When TaV5Ga6 (P2/m) is calculated with r²SCAN, the ΔH_f is -0.3 eV per atom.

When SrFeOSe (Cmc21) is calculated with r2SCAN shifted to the HSE06 gap, the n(0) is 2.17, the clamped-ion dielectric permittivity ε(∞) is 4.72, the refractive index at 589 nm is 2.29, the optical anisotropy Δn in the long-wavelength limit is 0.161, the optical anisotropy Δn (589 nm) is 0.227 and the Abbe number V_d is 11.

When hexagonal TlPuO5C (P6_3/mmc, no. 194) is calculated with r2SCAN+U, the theoretical electronic band gap is 2.8 eV.

When Ba2NiPdZn6 (Fm-3m) is calculated with r²SCAN, the σ_abs/V for a small spherical nanoparticle in water at λ = 400–700 nm is 15 μm²/μm³ and the σ_abs/V for a small spherical nanoparticle in water at λ = 700–1350 nm is 8.7 μm²/μm³.

When CaLaNi2Ge4 (Amm2) is calculated with r²SCAN, the average volume per atom is 19 Å³/atom.

We ran HSE06 on trigonal SnAlAsO6 (P-31c, no. 163) and found that its theoretical electronic band gap is 3.7 eV.

When triclinic Sr3B6O13H2 (P-1, no. 2) is calculated with r²SCAN, the average volume of strontium atoms by Bader partitioning is 16.8 Å^3, the average volume of hydrogen atoms by Bader partitioning is 1.7 Å^3, the average volume of boron atoms by Bader partitioning is 1.3 Å^3 and the average volume of oxygen atoms by Bader partitioning is 14.5 Å^3.

We ran HSE06 on monoclinic Pb2OsO6H (Cm, no. 8) and found that its theoretical smallest valence-to-conduction band separation at the same k-point is 1.42 eV.

When hexagonal LaBaS2 (P6_3/mmc, no. 194) is calculated with r2SCAN+rVV10, the intraband plasma frequency is 3.38 eV, the Fermi-surface rms average of v_F is 5.12 ×10⁵ m/s, the ρ·λ is 23.0 ×10⁻¹⁶ Ω m², the minimum plasma frequency is 3.35 eV, the maximum plasma frequency is 3.42 eV and the resistivity scaling figure of merit ρλ for the best axis is 21.8 ×10⁻¹⁶ Ω m².

We ran r2SCAN+U on trigonal Fe2BiSr3O9 (P-3m1, no. 164) and found that its ρ is 6.35 g/cm3.

When orthorhombic Pt2MgSi (Cmcm, no. 63) is calculated with r²SCAN, the σ_abs/V for a small spherical nanoparticle in water at λ = 400–700 nm is 18 μm²/μm³ and the σ_abs/V for a small spherical nanoparticle in water at λ = 700–1350 nm is 5.9 μm²/μm³.

We ran r²SCAN on orthorhombic MnCr3B4 (Pmm2, no. 25) and found that its V_zz at the Mn nucleus is 1.48 ×10²¹ V/m², its η_Q(Mn) is 0.18, its Mn quadrupolar coupling magnitude is 11.8 MHz and its highest ν_NQR(Mn) is 3.52 MHz.